Computed values

| Compound | Space group | Case | Theory | Remark | Result |
|---|---|---|---|---|---|
| homogeneous gas-phase protolytic reaction between TiBr$_{4}$ and CH$_{3}$OH producing Ti(CH$_{3}$O)Br$_{3}$ and HBr | - | - | r2SCAN-D4//ωB97X-D3(BJ) | the same calculation in ωB97M-V missed its lab check on activation energies | ΔH‡(298 K) relative to separated reactants on the singlet surface 10.6 kJ mol⁻¹ |
| CH$_{2}$C⁺ formation from gas-phase CH$_{2}$CN (e⁻ + CH$_{2}$CN → CH$_{2}$C⁺ + N + 2e⁻) | - | parent molecule: cyanomethyl radical | B2GP-PLYP-D3(BJ)//ωB97X-D3(BJ) | not checked against measurements | thermochemical threshold E$_{th}$(0 K) 17.72 eV |
| the reaction CHCCCH2CHCO* → CHCH2CCCH* + CO* on Rh(211) | - | - | r2SCAN+rVV10//rev-vdW-DF2 | not checked against measurements; the slab's lower magnetic state isn't used | reaction energy with each species adsorbed separately -0.72 eV |
| gaseous WHCl | - | name: chlorohydridotungsten | PBE0-D3(BJ)//ωB97X-D3(BJ) | not checked against measurements | vertical ionization potential 8.41 eV; adiabatic ionization energy 8.22 eV; vertical first electron affinity 0.99 eV; adiabatic electron affinity E$_{ea}$ 1.42 eV; anion vertical electron detachment energy (VEDE) 2.07 eV |
| Ru (ruthenium metal) | P6$_{3}$/mmc, no. 194 | decohesion at a (0001) layer of silicon atoms substituting for ruthenium, Si areal density 3.95 nm⁻², i.e. 1 per 4 in-plane primitive cells, uncharged cell, interlayer spacing 2.13 Å at the cut | RPBE on rescaled r2SCAN geometries | not checked against measurements; may be of another magnetic state | relaxed work of separation W$_{sep}$ (both surfaces combined) 4.30 J m-2 |
| SiMe3(OMe) adsorbed on amorphous SiO2 with 4.1 F per nm² | - | adsorbed as the whole molecule, 0.69 per square nanometre | RPBE-D3//r2SCAN+rVV10 | not checked against measurements; one small patch, and a learned potential made the glass; the surface is metastable, as it has a lower form | adsorption energy, defined as E(adsorbate/surface) − E(surface) − E(free adsorbate) -0.58 eV |
| reaction of Sn(OH)$_{3}$–OSn(OH)$_{3}$ (model compound for SnO$_{2}$) with HF and the H$_{3}$O⁺ ion that cleaves the Sn–O linkage in water | - | 1 M pre-complexed etchant, +3 explicit H2O, new metal-ligand bond forms first | r2SCAN-D4/SMD//B3LYP-D4 | this method missed its lab check; includes the metal's uptake of water; the metal may hold too few waters; forms with a further bridge, which can be much lower, were left out | complexation free energy at 25 °C (reactant complex minus separated reactants) -99.0 kJ mol⁻¹; activation free energy from the separated reactants to the first transition state (Sn–F bond formation) at 25 °C -80.3 kJ mol⁻¹; ΔG(INT) relative to isolated reactants (bond unbroken, new metal-bound group other than H₂O, T = 25 °C) -147.8 kJ mol⁻¹; relative free energy of TS2 at 25 °C (Sn-O cleavage, separated reactants taken as zero) -103.2 kJ mol⁻¹; Gibbs free energy of the product complex relative to the separated reactants at 25 °C -115.2 kJ mol⁻¹ |
| aqueous [Ge(HPO4)(OH)3]⁻ | - | tetrahedral, singlet, ligand bound by 1 phosphoryl O, protonated at phosphoryl O; ligand, in any protonation state: phosphate | B3LYP-D4/C-PCM with no outer waters | - | bond length from Ge to the ligand's phosphoryl O 1.788 Å; shortest bond distance r(Ge–OH) 1.764 Å; d$_{max}$(Ge–OH) 1.773 Å |
| InGaZnO$_{4}$ in the amorphous state | - | O atom (bonded to 1 In, 1 Ga and 2 Zn; 3.39 Å from the defect) at an O vacancy holding two H (charge +2; as one H on metal and a hydroxyl; the missing O was bonded to 1 In and 2 Ga; nearest metals Ga at 1.9 Å, Ga at 2.1 Å, In at 2.3 Å, Zn at 2.9 Å and Zn at 3.1 Å) | LAK on r2SCAN geometries | such values missed their lab check; a learned potential made the glass; includes a lasting rearrangement of the glass | nuclear quadrupole coupling constant C_Q of ¹⁷O -1.67 MHz |
| acid dissociation [Ru(C$_{2}$H$_{5}$O$_{7}$P$_{2}$)(H$_{2}$O)$_{4}$] ⇌ [Ru(C$_{2}$H$_{5}$O$_{7}$P$_{2}$)(OH)(H$_{2}$O)$_{3}$]⁻ + H⁺ in water | - | ligand, in any protonation state: 1-hydroxyethane-1,1-diphosphonate | ωB97M-V/SMD//B3LYP-D4 with 12 explicit outer waters | this method missed its lab check; the method's mean absolute error on like measurements is 1.6 log units | acid ionization constant (pK_a) at 25 °C 4.5; standard reaction free energy ΔG° at 25 °C 25.5 kJ mol⁻¹ |
| amorphous mixed oxide of indium, gallium and zinc in the atomic proportions 3:1:2 | - | In atom (bonded to 6 O; 3.67 Å from the defect) at an O vacancy (charge +2; the missing O was bonded to 3 In and 1 Zn; nearest metals In at 2.4 Å, In at 2.5 Å, In at 2.6 Å, Zn at 2.8 Å and In at 3.5 Å) | r2SCAN | not checked against measurements; a learned potential made the glass; without the cell's charged background, about 0.2 eV higher per unit of positive charge; with the core hole its sign may differ | initial-state In 1s core-level shift (CLS) from the mean In binding energy in the defect-free film -0.09 eV; change in the atom's initial-state In 1s binding energy on introducing the defect 0.01 eV |
| otherwise Br-covered Si(001)-2×1 | - | reaction PH3(g) → PH2* + H* (dissociative adsorption) at the two atoms of one dimer (bare Si and bare Si), 2.36 nm² cell | RPBE//r2SCAN+rVV10 | r2SCAN+rVV10 missed its lab check on barriers | surface reaction barrier from the adsorbed reactant, E$_{act}$ 0.63 eV; transition-state energy relative to the separated reactants -0.11 eV; energy barrier of the reverse step 1.58 eV |
| bare NiAl(110) | - | Cl atom (bonded to In) of intact adsorbed InCl3, coverage 1.08 per nm² | r2SCAN ΔSCF on r2SCAN+rVV10 geometries | not checked against measurements | Cl 2p3/2 binding-energy shift excluding final-state relaxation, relative to Cl bound to In in gaseous InCl$_{3}$ and aligned to the vacuum level by adding the adsorbate-free work function -1.13 eV |
| B in place of one Mo atom in the top plane of the Mo(111) surface | - | - | BEEF-vdW on rescaled rev-vdW-DF2 geometries | the same calculation in rev-vdW-DF2 missed its lab check on pure metals | substitutional impurity formation energy (μ_B set by gaseous BH$_{3}$ minus 3/2 H$_{2}$, μ_Mo by bulk solid Mo) -1.02 eV; energy change on moving the impurity to this site from an equivalent site 5.2 Å below the surface -2.37 eV |
| bare Ru(0001) versus amorphous SiO2 with 4.1 OH per nm² | - | initial uptake of MoCl5 after the inhibitor acetic acid (100 Pa; a full layer wherever it stays), precursor at 10 Pa | transition-state theory on r2SCAN+rVV10 (no better than guessing on published processes) | this method missed its lab check on sticking probabilities; first steps on ideal surfaces, not a film's selectivity; one patch of a glass that a learned potential made; the limits are for a further step that takes 1 s or no time; the slab has a lower form; this approach missed its lab check on selectivity; uptake on Ru(0001) is rough | lower limit of log_10[R$_{uptake}$(Ru(0001))/R$_{uptake}$(SiO$_{2}$)] at 250 °C -3.9; maximum log10 ratio of uptake rates, Ru(0001) over SiO$_{2}$, at 250 °C (upper bound) 17.7 |
| hydroxylated m-ZrO$_{2}$($\bar{1}$11) with 4.5 bridging OH/nm² | - | reaction O-H* + HfCp(OMe)3 → O-Hf(C5H5)(OMe)2* + MeOH (HfCp(OMe)3 = (cyclopentadienyl)trimethoxohafnium), 1.33 nm² supercell, gas pressure 10 Pa | transition-state theory on r2SCAN+rVV10 | this method missed its lab check on sticking probabilities; a lower path may exist; includes a rearrangement of the surface; with estimated vibrations | log₁₀ of the net reaction rate per surface site (s⁻¹) at 150 °C, side reactions ignored -0.7; log₁₀ of the net reaction rate per surface site (s⁻¹) at 250 °C, side reactions ignored 1.6; log₁₀ of the net reaction rate per surface site (s⁻¹) at 350 °C, side reactions ignored 3.1; log₁₀ of the net reaction rate per surface site (s⁻¹) at 450 °C, side reactions ignored 3.9 |